We ran GGA-PBEsol on anatase TiO2 with 2 Bi for Ti and 1 O vacancy in 16 formula units (lowest arrangement found, stress-free, space group P-1, the ideal anatase cell's axes a ≤ b, single domain at 0 K and fixed strain) (remark: the same calculation in r2SCAN+rVV10 missed its lab check; the anatase cell is partly reconstructed) and found that its mean static permittivity is 40.3, its static permittivity along a is 37.5, its static permittivity along b is 47.9 and its static permittivity along c is 35.7.
When Ce-doped InGaZnO4 (R3m, 25% of In sites substituted, 3.1×10²¹ cm⁻³) (crystal with separate Ga and Zn layers, neutral dopants in a periodic supercell, undoped r2SCAN lattice parameters, without SOC) is calculated with HSE06 on r2SCAN geometries (remark: not checked against measurements), the calculated mean energy of the majority-spin impurity band in the gap (above the valence band edge) is 3.07 eV, the calculated bottom of the majority-spin impurity band in the gap (above the valence band edge) is 3.04 eV, the calculated top of the majority-spin impurity band in the gap (above the valence band edge) is 3.08 eV, the filling of the majority-spin impurity band in the gap is 100 %, the share on Ce of the majority-spin impurity band in the gap is 99 % and the share on Ce's neighbors of the majority-spin impurity band in the gap is 0.0 %.
When a Si atom (in C8H11O2Si; bonded to 2 O and C, and to N of the surface) of the adsorbed product of the step N-H* + SiPh(OMe)3 → N-SiPh(OMe)2* + MeOH on β-Si3N4(0001) termination carrying 6.0 NH2 + 6.0 NH per nm² (surface coverage 0.67 nm⁻²) is calculated with PBEsol ΔSCF on r2SCAN+rVV10 geometries (remark: not checked against measurements; the product may have lower forms), the core-level Si 2p3/2 binding-energy shift (relative to Si bonded to 3 O and C in gaseous SiPh(OMe)3) is -1.46 eV.
We ran PBE0-D3(BJ) on r2SCAN+rVV10 geometries on the reaction Si-O + NH3 → Si-NH2 + H-O of one molecule with one Si-O bond in methyl-terminated OSG (SiCOH) with Me/Si ≈ 0.67 (Si27C18O45H54 cell) (scission of a representative 1.61 Å bond, with 4 O around the attacked silicon and 2 Si subtending 145° at the leaving oxygen) (remark: the same calculation in r2SCAN+rVV10 missed its lab check on reaction energies; the glass is a bond-switching model) and found that its reaction energy (from the free gas and the empty glass, negative if favourable) is 0.65 eV.